gas-phase dissociation MnCp(CO)2(NH3)⁺ → MnCp(CO)(NH3)⁺ + CO by ωB97M-V//ωB97X-D3(BJ) (remark: not checked against measurements; the double hybrid and the other functionals disagree; a ground state's spin is unsure) -> dissociation energy at 0 K 0.59 eV
O absorbed interstitially just under the (111) surface of Pt, 7 O* per cell, areal density 14.8 nm⁻², weakest-binding one moved to its minimum-energy site 2.15–4.3 Å under the surface, other O* staying adsorbed by rev-vdW-DF2 (remark: metastable, as a structure with a displaced host atom lies lower) -> vibrational frequency of O in the fixed host (lowest of three modes) 514 cm⁻¹, vibrational frequency of O in the fixed host (middle of three modes) 519 cm⁻¹, vibrational frequency of O in the fixed host (highest of three modes) 526 cm⁻¹
cubic CaF2, interstitial Ga diffusion, path: the lowest for long-range travel, charge +1 by HSE (remark: a rival form or path lies close; not checked against measurements) -> lowest principal value of the saddle's elastic dipole less the ground state's orientation average (positive if it expands the crystal) 1.1 eV, middle principal value of the saddle's elastic dipole less the ground state's orientation average (positive if it expands the crystal) 6.7 eV, highest principal value of the saddle's elastic dipole less the ground state's orientation average (positive if it expands the crystal) 10.5 eV
oxygen vacancy with incorporated sulfur near the interface between amorphous La2O3 and the amorphous SiO2 beneath it, at a depth of 1.8 Å in amorphous La2O3 from interface 1 by HSE (remark: one site in one model; the defect moves or rebonds away from this site; its depth differs with its charge) -> net spin moment (charge state 0) 0.00 μB, length of the S atom's shortest bond, to La (charge state 0) 2.976 Å, intrinsic atomic orbital (IAO) charge of the S atom (charge state 0) -0.66 e
diamond-cubic Ge [Fd-3m], C on Ge's site next to interstitial O, at the measured lattice, charge 0, Cs symmetry, local vibrational mode: the highest of 5, an asymmetric Ge-O-Ge stretch by HSE -> harmonic wavenumber (64-site cell, one k-point) 898 cm-1
4H-SiC, Mg_Si-Al_Si pair, 4H polytype, charge 0, spin 3/2, on the hexagonal site of Si and the quasi-cubic site of Si, about Cs symmetry, nucleus: Si with 4 C at 1.86 to 1.89 Å, 3.69 Å from the atom with the most spin, mean of 2 alike by DD-PBE0 on HSE06 geometries (remark: the isotropic part lacks core polarization) -> isotropic ²⁹Si hyperfine coupling a 7.93 MHz, axial ²⁹Si hyperfine coupling b (A∥ = a + 2b) -0.48 MHz
redox couple [GeCl2(OH)2(H2O)] + 2 H⁺ + 2 e⁻ ⇌ [GeCl2(H2O)] + 2 H2O (aq) by PBE0-D3(BJ)/SMD//B3LYP-D4 with 12 explicit outer waters (remark: the method's mean absolute error on like measurements is 0.19 V) -> standard reduction potential vs SHE -0.01 V
amorphous In-Ga-Zn oxide (In:Ga:Zn = 2:1:3), O atom (of a hydroxyl; neighbours Zn at 2.05 Å (which has 5 O), Zn at 2.09 Å (5 O), In at 2.27 Å (6 O); H at 1.014 Å; 1.01 Å from the defect) at interstitial H (charge -1; as a hydroxyl; nearest metals Zn at 2.2 Å, In at 2.4 Å, In at 2.6 Å, Zn at 2.7 Å and Zn at 2.8 Å) by r²SCAN (remark: such values missed their lab check; a learned potential made the glass; it may ionize in a larger cell; metals trap two of the electrons, and in HSE06 such forms are almost never as stable as charge +1) -> quadrupole coupling C_Q of ¹⁷O -3.92 MHz, field-gradient asymmetry η 0.24
atomic F adsorbed on Al-terminated NiAl(100) by rev-vdW-DF2 -> shortest bond from adsorbate F to surface Al 1.69 Å
monoclinic ZrO2 [No. 14], Ni_Zr center, charge +1, spin 1/2, about C1 symmetry, nucleus: O with 1 Ni at 1.87 Å and 3 Zr at 2.19 to 2.32 Å, 3.8 Å from the atom with the most spin by r2SCAN on HSE06 geometries (remark: a lower, rearranged state exists; in a test radical the isotropic part was over 25% off the all-electron value) -> isotropic ¹⁷O hyperfine coupling a 5.67 MHz, axial ¹⁷O hyperfine coupling b (A∥ = a + 2b) 2.94 MHz
hydroxylated monoclinic HfO2(-111), with 2.3 terminal OH, 2.3 bridging OH and 2.3 H2O per nm², Al atom (in C2H6Al; bonded to 2 C, and to 2 O of the surface) of the adsorbed product of the step O-H* + AlMe3 → O-AlMe2* + CH4, coverage 0.76 per nm² by PBEsol ΔSCF on r2SCAN+rVV10 geometries (remark: not checked against measurements; the product may have lower forms) -> core-level Al 2p3/2 binding-energy shift (relative to Al bonded to 3 C in gaseous AlMe3) -1.61 eV
Sn solute at the CSL-matched Mo(110)‖Ti(0001) interface, minimum-energy site, one solute / 1.05 nm², 15:14 surface supercell match, θ = 0.4°, Ti strains 1.4% and -0.6% by r²SCAN (remark: an idealized interface, with no sites tried inside the Ti; the partner has distorted; a lower, rearranged form isn't counted) -> shortest Sn-Mo distance from the solute 2.80 Å, shortest Sn-Ti distance from the solute 2.81 Å, Hirshfeld magnetic moment of the Sn solute 0.00 μB, Voronoi volume of the Sn solute 17.4 Å³
cubic Sc2O3 [No. 206], V_Sc-N_O pair, +2 charge state, on the scandium site with 6 oxygen neighbors between 2.08 and 2.16 Å by r²SCAN (remark: such values missed their lab check) -> initial-state O 1s binding-energy shift from the perfect crystal (one atom 1.9 Å from the defect's centre) 4.16 eV, initial-state O 1s binding-energy shift from the perfect crystal (one atom 2.0 Å from the defect's centre) 4.18 eV, initial-state O 1s binding-energy shift from the perfect crystal (one atom 2.4 Å from the defect's centre) -0.09 eV, initial-state O 1s binding-energy shift from the perfect crystal (one atom 2.5 Å from the defect's centre) -0.01 eV, initial-state O 1s binding-energy shift from the perfect crystal (one atom 3.1 Å from the defect's centre) 0.80 eV, initial-state O 1s binding-energy shift from the perfect crystal (one atom 3.2 Å from the defect's centre) -0.44 eV
a shorted capacitor of polar (Pca21) Hf0.5Zr0.5O2 (111) between Rh(111) electrodes, 6 cation planes thick, ordered alloy, fcc Rh strained to fit the film, abrupt single-domain model, polarization counted from cubic fluorite, with 1/2 N added for each outermost cation at its top interface, polarized away from the top interface by r2SCAN+rVV10 (remark: not checked against measurements) -> out-of-plane polarization in the film's middle as a share of the bulk's 83 %
cubic Y2O3 [No. 206], Y-site vanadium, energetically preferred configuration in each charge state by HSE (remark: the supercell may bias an open shell's anisotropy; a doubtful electronic state; its two charges lie on unlike sites or axes; not checked against measurements) -> transition level above the valence band top at a hydrostatic volume change of -1.5% (+1/0) 2.637 eV, transition level above the valence band top at a hydrostatic volume change of +1.5% (+1/0) 2.580 eV, transition level above the valence band top at -2% biaxial strain in the (001) plane in the most favourable orientation (+1/0) 2.636 eV, transition level above the valence band top at +2% biaxial strain in the (001) plane in the most favourable orientation (+1/0) 2.553 eV, transition level above the valence band top at -1% strain under uniaxial stress along [110] in the most favourable orientation (+1/0) 2.591 eV, transition level above the valence band top at +1% strain under uniaxial stress along [110] in the most favourable orientation (+1/0) 2.584 eV
GaN, F_i-Mn_Ga pair, charge +1, spin 1, about Cs symmetry, nucleus: Mn with 1 F at 1.85 Å and 4 N at 1.87 to 1.91 Å, part of the defect and with the most spin by DD-PBE0 on HSE06 geometries (remark: not checked against measurements; may be spin-contaminated) -> quadrupole coupling eQVzz/h of ⁵⁵Mn -60.9 MHz
amorphous ternary oxide containing gallium and zinc in a mole ratio of 1 to 5, O atom (neighbours Zn at 1.90 Å (which has 4 O), Zn at 1.94 Å (4 O), Zn at 1.95 Å (4 O), Zn at 1.99 Å (4 O)), quenched structure 7, no defects by r2SCAN ΔSCF (remark: not checked against measurements; a learned potential made the glass) -> core-level O 1s binding-energy shift (relative to its element's mean in the defect-free film) -0.43 eV
Co(EtCp)2 adsorbed on Si-terminated CoSi2(111) precovered with 2.0 (EtCp) per nm², 1.49 nm² cell by rev-vdW-DF2 (remark: this method missed its lab check on clean surfaces; includes a transfer of charge that depends on the cell, and is probably overstated; the search may have missed a lower arrangement of the layer) -> change in adsorption energy from the clean surface (positive if weaker) 0.84 eV
AlAs [F-43m], under a constant hydrostatic tension of 2 GPa, in shear on (111) along [11-2], other stresses relaxed, stress and strain counted from the hydrostatic state by r²SCAN (remark: not checked against measurements; another distortion may set in much earlier) -> ideal shear strength (first peak of the true stress) 7.30 GPa, engineering shear strain at the peak stress 45.5 %
amorphous ternary oxide containing indium and gallium in a mole ratio of 3 to 1, In atom (bonded to 6 O; 3.71 Å from the defect) at an O vacancy holding two H (charge +2; as one H on metal and a hydroxyl; the missing O was bonded to 2 In and 2 Ga; nearest metals Ga at 1.8 Å, In at 2.4 Å, Ga at 2.4 Å, In at 2.4 Å and Ga at 3.4 Å) by r²SCAN (remark: such values missed their lab check, which had only other elements; a learned potential made the glass) -> quadrupole coupling C_Q of ¹¹⁵In -281 MHz, field-gradient asymmetry η 0.75
AlN, V_N-Hf_Al pair, overall spin moment 2 μB when the defect charge is 0, 1 μB when it is -1 by DD-r2SCAN + one-dimensional multiphonon theory with HSE06 coupling (remark: from an extrapolated curve; such values missed their lab check badly, and real capture can be far faster) -> direct multiphonon capture cross-section at 300 K (electron capture at charge 0) 1.8e-20 cm²
bare β-Si3N4 (0001) surface, N atom (in C6H17N2Si; bonded to 2 C and Si, and to Si of the surface; N-C 1.50 Å, N-Si 2.06 Å, N-surface Si 1.81 Å) of reacted SiMe2(NMe2)2 (split into C6H17N2Si (on N and Si) and H (on N)), surface concentration Γ = 0.67 nm⁻² by r2SCAN on r2SCAN+rVV10 geometries (remark: the surface is metastable, as it has a lower form; other products may be lower) -> Bader charge of N (ground state) -1.58 e, Bader charge of N (with the core hole, counting its charge) -1.36 e, adsorbate's gain of Bader electrons with the core hole (which overstates the charge transfer) 0.23
In-Ga-Zn oxide (amorphous, 1:3:2 metal atomic ratio), O atom (bonded to 1 In, 1 Ga and 2 Zn; 2.93 Å from the defect) at an O vacancy with one H 2.1 Å away (charge -1; as H on metal; the missing O was bonded to 1 In, 1 Ga and 1 Zn; the metals nearest to the vacant site are Zn at 1.5 Å, Ga at 1.6 Å, In at 2.4 Å, Ga at 3.1 Å and Zn at 3.3 Å) by r²SCAN (remark: not checked against measurements; a learned potential made the glass; the structure isn't a minimum in HSE06; metals trap two of the electrons, and in HSE06 such forms are almost never as stable as charge +1; without the cell's charged background, about 0.2 eV higher per unit of positive charge; with the core hole its sign may differ) -> initial-state O 1s binding-energy shift (relative to its element's mean in the defect-free film) 0.25 eV, initial-state O 1s binding-energy shift (relative to the same atom without the defect) -0.21 eV
amorphous Al2O3 surface with F at an areal density of 7.2 atoms/nm², I atom (bonded to Si) of intact adsorbed SiH2I2, surface concentration Γ = 0.90 nm⁻² by HSE06 ΔSCF on r2SCAN+rVV10 geometries (remark: not checked against measurements; one small patch, and a learned potential made the glass; the surface is metastable, as it has a lower form) -> core-level I 3d5/2 binding-energy shift (relative to I bonded to Si in gaseous SiH2I2) 0.10 eV
In-Ga-Zn oxide (amorphous, 10:1:1 metal atomic ratio), In atom (bonded to 6 O; 3.81 Å from the defect) at interstitial H (charge -1; as H on metal; nearest metals Zn at 1.8 Å, In at 1.9 Å, In at 2.9 Å, In at 3.3 Å and In at 3.4 Å) by LAK on r2SCAN geometries (remark: such values missed their lab check, which had only other elements; a learned potential made the glass; the structure isn't a minimum in HSE06; usually not the lowest form at this charge) -> quadrupole coupling C_Q of ¹¹⁵In 227 MHz
amorphous In-Ga oxide (In:Ga = 2:1), O atom (neighbours Ga at 2.07 Å (which has 5 O), In at 2.15 Å (6 O), In at 2.23 Å (5 O), In at 2.30 Å (6 O)), defect-free, quenched sample 5 by r2SCAN ΔSCF (remark: not checked against measurements; a learned potential made the glass) -> core-level O 1s binding-energy shift (relative to its element's mean in the defect-free film) 0.19 eV
GaN (P63mc) with Cl on 2.78% of the N sites (1.2×10²¹ cm⁻³), periodic array of neutral dopants, at the undoped r2SCAN lattice, no spin-orbit coupling by HSE06 on r2SCAN geometries (remark: this method missed its lab check) -> optical effective mass of the electrons 0.599 m_e, unscreened plasma energy 2.37 eV
gas-phase addition of BCl3 to MoOCl3 to form Mo(BCl2O)Cl4 by ωB97X-D3(BJ) -> Hirshfeld charge on the Mo in the product 0.72 e, Hirshfeld charge on the B in the product 0.21 e
non-crystalline SiO2 bearing 4.1 surface OH groups per nm², reaction O-H* + Si3H8 → O-SiH2(SiH3)* + SiH4 (first ligand exchange), 1.45 nm² supercell by transition-state theory on HSE06-D3(BJ)//r2SCAN+rVV10 with a ωB97M-V cluster correction (remark: r2SCAN+rVV10 missed its lab check on barriers; one patch of a glass that a learned potential made) -> log10 of the rate of crossing the barrier in s⁻¹ (from the gas at 1 Torr, per free site, 100 °C) -15.9, log10 of the rate of crossing the barrier in s⁻¹ (from the gas at 1 Torr, per free site, 200 °C) -12.6, log10 of the rate of crossing the barrier in s⁻¹ (from the gas at 1 Torr, per free site, 300 °C) -10.4, log10 of the rate of crossing the barrier in s⁻¹ (from the gas at 1 Torr, per free site, 400 °C) -8.8, log10 of the rate constant of crossing the barrier in s⁻¹ (from the adsorbed state, 100 °C) -13.8, log10 of the rate constant of crossing the barrier in s⁻¹ (from the adsorbed state, 200 °C) -8.4
In-Ga-Zn oxide (amorphous, 4:1:1 metal atomic ratio), O atom (bonded to 2 In, 1 Ga and 1 Zn at 1.86 to 2.19 Å), quenched structure 7, no defects by r²SCAN (remark: such values missed their lab check; a learned potential made the glass) -> quadrupole coupling C_Q of ¹⁷O 2.81 MHz, field-gradient asymmetry η 0.53
Al7BN8 [No. 8], Ag_Al center, alloy with ordered site occupancy, 4b crystallographic site with 4 adjacent nitrogen atoms, 1.90 Å away on average by HSE (remark: less sure for a partly filled d or f shell; a charge may not be stable; the host's gap may be too narrow) -> transition level above valence band (+3/+2) 0.18 eV, transition level below conduction band (+3/+2) 4.87 eV
Ir(111), with a quarter layer of O in fcc hollows (2×2), O atom (bonded to W) of intact adsorbed WOCl4, coverage 0.98 per nm² by RPBE ΔSCF on r2SCAN+rVV10 geometries (remark: its lab check passed, but had no case like this; partly dissociated, with a bond stretched by over 18%; at best metastable, as a reacted form is lower; a bond of the surface opens) -> core-level O 1s binding energy (from the Fermi level, calibrated to one measured line) 529.86 eV